Within DFT (r2SCAN), a dilute Co solute in Ta5NbC6 in #12 is found to have a cobalt heat of solution of 1.74 eV, a solution energy of Co referenced to its chemical potential at saturation of 1.74 eV and a ΔV_rel(Co) of -2.2 Å^3.

A dilute Co solute in Ti5Si4 in #62 was studied in DFT (r2SCAN), where its cobalt heat of solution equals 0.21 eV, its solution energy of Co referenced to its chemical potential at saturation equals 0.90 eV and its ΔV_rel(Co) equals -7.7 Å^3.

Within DFT (PBEsol), a dilute Co solute in Sc3Si5 in #189 is found to have a cobalt heat of solution of -0.57 eV, a solution energy of Co referenced to its chemical potential at saturation of 0.94 eV and a ΔV_rel(Co) of -2.0 Å^3.

Within DFT (r2SCAN), a dilute Co solute in Zr6CN in #163 is found to have a cobalt heat of solution of -0.03 eV, a solution energy of Co referenced to its chemical potential at saturation of 0.63 eV and a ΔV_rel(Co) of 6.2 Å^3.

Within DFT (r2SCAN), a dilute Co solute in Ti6C5 in C2/m is found to have a cobalt heat of solution of 2.51 eV, a solution energy of Co referenced to its chemical potential at saturation of 2.51 eV and a ΔV_rel(Co) of -3.8 Å^3.

Within DFT (r2SCAN), a dilute Co solute in Hf6C5N in C2/m is found to have a cobalt heat of solution of 3.09 eV, a solution energy of Co referenced to its chemical potential at saturation of 3.26 eV and a ΔV_rel(Co) of 7.7 Å^3.

A dilute Co solute in Ti2GeSi3 in C2221 was studied in DFT (PBEsol), where its cobalt heat of solution equals 0.23 eV, its solution energy of Co referenced to its chemical potential at saturation equals 1.53 eV and its ΔV_rel(Co) equals -6.0 Å^3.